First-principles data

Within r²SCAN+rVV10, V_O at the 180° (100) domain wall in orthorhombic Pca2_1 HfO$_2$ (with the tetragonal pattern reversed and the polar layers in register, charge +2, defect at (0.25, 0.75, 0.25) of the non-polar parent's cell, 3-fold O site, one defect per 51 Å² of wall) (remark: not checked against measurements; uncorrected for its images' field, which can attract the wall) is found to have an abs(E$_{domain}$ 1 − E$_{domain}$ 2) of the defect of 0.001 eV.

V_O at the 180° (010) domain wall in orthorhombic Pca2_1 Hf$_{0.5}$Zr$_{0.5}$O$_2$ (tetragonal pattern maintained, in-register polar layers, cation planes alternating along the c axis, defect charge +1, position (0.25, 0.75, 0.25) in nonpolar parent coordinates, O site with CN = 3, DW area per defect 53 Å²) was studied in r²SCAN+rVV10 (remark: not checked against measurements; uncorrected for its images' field, which can attract the wall), where its abs(E$_{domain}$ 1 − E$_{domain}$ 2) of the defect equals 0.043 eV.

Within HSE06 on r²SCAN+rVV10 geometries, substitutional Al on the Hf site with a paired O vacancy at the 180° domain boundary on the (100) plane in polar Pca2₁ HfO$_2$ (with the tetragonal pattern reversed and the polar layers in register, charge +1, defect at (0, 0, 0) and (0.25, -0.25, 0.25) of the non-polar parent's cell, 3-fold O site, one defect per 51 Å² of wall) (remark: not checked against measurements; the defect changes its form as the wall passes; uncorrected for its images' field, which can attract the wall) is found to have an abs(E$_{domain}$ 1 − E$_{domain}$ 2) of the defect of 0.017 eV.

substitutional La on the Hf site with a paired O vacancy at the 180° domain boundary on the (010) plane in polar Pca2₁ HfO$_2$ (for a complex in the +1 charge state at (0, 0, 0) and (-0.25, -0.25, 0.25) of the nonpolar parent cell, one per 53 Å² of wall, 3-fold oxygen site, tetragonal distortion unreversed, polar layers in registry) was studied in HSE06 on r²SCAN+rVV10 geometries (remark: not checked against measurements; the defect's form is only metastable; uncorrected for its images' field, which can attract the wall), where its abs(E$_{domain}$ 1 − E$_{domain}$ 2) of the defect equals 0.359 eV.